Calculated properties

When a Re monomer on bare TaC(100) is calculated with r2SCAN+rVV10 (remark: this method missed its lab check on metal adatoms; functionals disagree on its spin), the adsorption energy from the free atom (negative if bound) is -4.267 eV.

We ran ωB97M-V/SMD//B3LYP-D4 with no outer waters on the aqueous species Pd(C3H2O4)2²⁻ (square planar, singlet, ligand bound by 4 carboxyl O; ligand, in any protonation state: malonate) and found that its intrinsic atomic orbital charge on Pd is 0.97 e and its mean intrinsic atomic orbital charge per malonate ligand is -1.48 e.

We ran r2SCAN+rVV10 on a vacant O site near the interface of SiO2 on the (001) surface of Si0.75Ge0.25 strained to Si (2.0 Å into the amorphous SiO2 from interface 1, total charge 0, reaction: Si-Si + HCl → Si-Cl + H-Si) (remark: one path at one site in one model; may include a change elsewhere in the stack; not checked against measurements) and found that its energy of the initial state relative to the neutral site alone and HCl in the gas is 0.41 eV, its energy of the transition state relative to the neutral site alone and HCl in the gas is 1.34 eV and its energy of the final state relative to the neutral site alone and HCl in the gas is -0.87 eV.

We ran r²SCAN on the recoil ejection of N from the surface of GaN(0001) surface with Cl at three-quarter coverage with respect to the top Ga layer (N recoil perpendicular to and away from the surface, site 2.76 Å below the outermost atom, 4 N–Ga surface bonds, cell area 1.05 nm², 0 K) (remark: not checked against measurements) and found that its frozen-atom removal energy (to take neutral N far away with every atom frozen) is 8.67 eV.

When silver cluster (n = 4) on a bare RuAl(110) substrate (lowest-energy structure found, unreacted with the surface) is calculated with r2SCAN+rVV10 (remark: this method missed its lab check; the program warned about an electronic state; the slab's magnetism may be an artefact), the binding energy per atom against isolated adatoms (positive if bound) is 0.26 eV, the energy to detach one atom as an isolated adatom is 0.45 eV, the energy per atom relative to the bulk metal is 0.13 eV, the binding energy per atom against free atoms (positive if bound) is 3.04 eV and the energy to split into adsorbed clusters of 2 and 2 atoms is 0.48 eV.

When the etch step (*O)3Si(OCH3) + HF(g) + HF(g) → (*O)2SiF(OCH3) + *OH + HF(g) (HF breaking the Si-O back bond, with a second HF as the proton's relay) on α-cristobalite SiO2(101) with 4.9 OCH3 per nm² (1.63 nm² cell) is calculated with HSE06-D3(BJ)//r2SCAN+rVV10, the theoretical gap of the thin slab with its surface states (before the step) is 6.95 eV, the highest occupied level of the slab (before the step, relative to vacuum) is -7.59 eV, the lowest unoccupied level of the slab (before the step, relative to vacuum) is -0.64 eV, the theoretical gap of the thin slab with its surface states (at the transition state) is 7.01 eV, the theoretical gap of the thin slab with its surface states (after the step, with any gaseous product gone) is 6.85 eV and the highest occupied level of the slab (after the step, with any gaseous product gone, relative to vacuum) is -7.49 eV.

When C on O's site with added H near the interface of amorphous Al2O3 on amorphous InGa3Zn2O8 (1.8 Å into the amorphous InGa3Zn2O8 from interface 1) is calculated with HSE06 (remark: one site in one model; a metastable level; the glass itself may hold the carrier; includes a wider rearrangement of the stack; its depth differs with its charge; this method missed its lab check), the transition level above valence band of amorphous InGa3Zn2O8 (+2/+1) is 1.90 eV.

We ran r²SCAN on an In atom (with a share of the trapped electrons; neighbours O at 2.09, 2.22, 2.26, 2.45 and 2.47 Å; nearest metal Zn at 2.65 Å; 5.4 Å from the defect) at an O vacancy holding one H (charge -1; as H on metal; the missing O was bonded to 1 Ga and 3 Zn; nearest metals Ga at 1.8 Å, Zn at 1.9 Å, Zn at 2.5 Å, Zn at 2.9 Å and Zn at 3.3 Å) in amorphous In-Ga-Zn oxide (In:Ga:Zn = 2:1:3) (remark: not checked against measurements; a learned potential made the glass; it may ionize in a larger cell; metals trap two of the electrons, and in HSE06 such forms are almost never as stable as charge +1; without the cell's charged background, about 0.2 eV higher per unit of positive charge; with the core hole its sign may differ) and found that its initial-state In 1s binding-energy shift (relative to its element's mean in the defect-free film) is -0.23 eV and its initial-state In 1s binding-energy shift (relative to the same atom without the defect) is -0.34 eV.

When a C atom (bonded to 2 O and C) of intact adsorbed EtCOOH on Ge(100)-p(2×2) (clean, buckled dimers) (surface coverage 0.78 nm⁻²) is calculated with PBEsol ΔSCF on r2SCAN+rVV10 geometries (remark: less sure, as electrons probably drifted into a level that the hole pulls down), the core-level C 1s binding energy (from the vacuum level of the adsorbate-free surface, calibrated to one measured line) is 292.94 eV.

We ran HSE06 ΔSCF on a Si atom (bonded to 1 H at 1.60 Å and 3 Si at 2.33 to 2.34 Å; bonded to the added H; 7.0 Å into the Si from the Si/SiO2 interface at the channel's upper face) at interstitial H (charge +1; 7.8 Å into the Si from the Si/SiO2 interface at the channel's lower face) in a stack of ZrO2/SiO2/Si(001) (remark: atoms' shifts narrowly missed their lab check; one small model of the interface; the frozen core made Si's shifts 12% too large in test molecules) and found that its core-level Si 2p binding-energy shift (relative to the mean line inside the Si without the defect) is 1.05 eV.

We ran binary-encounter-Bethe (BEB) theory on G0W0 levels//ωB97X-D3(BJ) on gaseous Ta(SiMe3)Cl4 (name: tetrachloro(trimethylsilyl)tantalum) (remark: not checked against measurements) and found that its peak total electron-impact ionization cross section is 31.7 Å² and its electron energy at the peak of the ionization cross section is 68 eV.

We ran RPBE//rev-vdW-DF2 on the bond scission of adsorbed CH2OH that gives CH2* and OH* on the Al-terminated (10-11) surface of Ni2Al3 (remark: not checked against measurements) and found that its reaction energy (each species adsorbed separately) is -1.85 eV.

When a Zn atom (neighbours O at 1.82, 1.90 and 1.93 Å; nearest metal In at 3.02 Å; 2.03 Å from the defect) at an O vacancy (charge +2; the missing O was bonded to 1 In and 2 Zn; nearest metals Zn at 2.0 Å, In at 2.1 Å, Zn at 2.4 Å, Zn at 3.4 Å and Zn at 3.4 Å) in amorphous oxide of In and Zn in the atomic ratio 1:1 is calculated with HSE06 ΔSCF on r2SCAN geometries (remark: not checked against measurements; a learned potential made the glass; includes a lasting rearrangement of the glass; without the cell's charged background, about 0.2 eV higher per unit of positive charge), the core-level Zn 2p binding-energy shift (relative to its element's mean in the defect-free film) is 0.97 eV.

When interstitial O near the interface of amorphous Al2O3 on amorphous InGaZn4O7 (5.1 Å into the amorphous Al2O3 from interface 1, bonded to 3 Al at charge 0, bonded to 3 Al at charge -2) is calculated with r²SCAN (remark: one site in one model; the defect moves or rebonds away from this site; the same calculation in HSE06 missed its lab check), the transition level above valence band of amorphous InGaZn4O7 (0/-1) is 0.73 eV.

We ran r2SCAN+rVV10//rev-vdW-DF2 on scission of surface-bound Al(CH3)3 into surface-bound Al(CH3)2 and CH3 on Mo(321) predosed with Br to 6.3 atoms/nm² (periodic surface cell of 1.11 square nanometres) (remark: the same calculation in rev-vdW-DF2 missed its lab check on clean surfaces' barriers; an adsorbed state may be short-lived) and found that its activation barrier from the adsorbed reactant is 0.23 eV.

When an interstitial molybdenum atom (Mo_i) in cubic scandium oxide [Ia-3] is calculated with r²SCAN, the Bader charge of the Mo atom (defect charge +6) is 2.76 e, the Bader charge of the Mo atom (defect charge +5) is 2.46 e, the Bader charge of the Mo atom (defect charge +4) is 2.16 e, the Bader charge of the Mo atom (defect charge +3) is 1.82 e, the Bader charge of the Mo atom (defect charge +1) is 1.06 e and the Bader charge of the Mo atom (defect charge 0) is 0.69 e.

We ran r2SCAN+rVV10 on wz-ZnO:Li,Al with 16.7% Li and 16.7% Al as percentages of all cation sites (0 GPa, one Zn32Li8Al8O48 quasirandom supercell, spatially uniform +P to −P switching through P6_3/mmc) (remark: this method missed its lab check; real films switch at far lower fields) and found that its intrinsic coercive field from the path's steepest slope (forward) is 14.1 MV/cm and its intrinsic coercive field from the path's steepest slope (backward) is 15.8 MV/cm.

When gaseous InCl2(Me-amd) (name: dichloro(N,N'-dimethylacetamidinato)indium) is calculated with binary-encounter-Bethe (BEB) theory on G0W0 levels//ωB97X-D3(BJ) (remark: not checked against measurements), the electron energy at the peak of the ionization cross section is 74 eV.

We ran HSE06 (relaxed in HSE06) + transition-state theory with r2SCAN prefactors on interstitial O in a non-crystalline In-Ga-Zn mixed oxide (In:Ga:Zn = 1:4:1 by moles of metal) (site-averaged value) (remark: a learned potential made the glass; not checked against measurements; it may sooner change its charge at most sites; a lower hop is often missed) and found that its log10 of the lowest-barrier hop's rate per second (charge 0, the O-O bond passes to another pair of O, at 100 °C) is -5.9, its log10 of the lowest-barrier hop's rate per second (charge 0, the O-O bond passes to another pair of O, at 250 °C) is -0.5 and its log10 of the lowest-barrier hop's rate per second (charge 0, the O-O bond passes to another pair of O, at 400 °C) is 2.5.

We ran PBEsol (partly with r2SCAN force constants) + T-matrix and Boltzmann transport on a cobalt-for-hafnium substitution (CoHf) in monoclinic hafnium oxide [P21/c] (charge state -2, 3 unpaired electrons, free-carrier scattering neglected, directionally averaged) (remark: the same calculation in r2SCAN missed its lab check on dopants that give free carriers; the defect's scattering is probably a little low; leaves out scattering by the defect's spin or reorientation; the host's anharmonic force constants fit less well than usual) and found that its lattice thermal conductivity at 300 K (1e17 defects/cm³) is 13.1 W/(m K), its lattice thermal conductivity at 300 K (1e18 defects/cm³) is 13.1 W/(m K), its lattice thermal conductivity at 300 K (1e19 defects/cm³) is 12.9 W/(m K), its lattice thermal conductivity at 300 K (1e20 defects/cm³) is 11.0 W/(m K) and its lattice thermal conductivity at 300 K (1e21 defects/cm³) is 6.11 W/(m K).

We ran r2SCAN on HSE06 geometries on a sulfur-for-oxygen substitution (SO) in HfZrO4 (HZO) [Pc] (polar orthorhombic phase, Hf and Zr in alternate (001) planes, charge +3, spin 1/2, on the O site with 2 Hf and 1 Zr at a mean 2.11 Å, about C1 symmetry, nucleus: O with 1 S at 2.06 Å, 2 Hf at 2.21 to 2.35 Å and 2 Zr at 2.30 to 2.37 Å, 2.06 Å from the atom with the most spin) (remark: this charge is never the stable one; in a test radical the isotropic part was over 25% off the all-electron value) and found that its isotropic ¹⁷O hyperfine coupling a is -101 MHz and its axial ¹⁷O hyperfine coupling b (A∥ = a + 2b) is -48.0 MHz.

When a beryllium-for-zinc substitution (BeZn) in Mg1 O2 Zn1 [Pmc21] (ordered alloy, under the most favorable growth conditions for the defect, Δμ_Be = -2.67 eV and Δμ_Zn = 0 eV relative to the elemental phases) is calculated with r2SCAN with HSE06 band edges + a polaron self-interaction correction (remark: the host itself is unstable; the chemical potentials are unsure; not checked against measurements), the formation energy with Fermi level at valence band top (charge +1) is 0.25 eV.

We ran RPBE//rev-vdW-DF2 on the decomposition of surface-bound Ir(CH2CHCH2)(CO)3 to surface-bound Ir(CH2CHCH)(CO)3 and H on Ir(211) with 7.7 coadsorbed NH per nm² (periodic surface cell of 1.82 square nanometres) (remark: the barrier may be far too high, as the path may not begin at the reactant's lowest pose; the barrier may be far too high, as the top wasn't joined to the reactant; no saddle, as the path falls straight to the products; further bonds break past the saddle) and found that its energy of the proposed path's top relative to the gas-phase reactant is 1.04 eV.

When defect complex of an oxygen vacancy and an added hydrogen atom near the a-HfO2/a-SiO2 heterointerface (depth in a-HfO2 = 2.7 Å, relative to interface 1) is calculated with HSE06 (remark: one site in one model; a metastable level; the passivant doesn't stay bonded at the defect; a nearby site is lower; a lower state of another sort isn't counted; this method missed its lab check), the transition level above valence band of amorphous HfO2 (+3/+2) is 3.91 eV.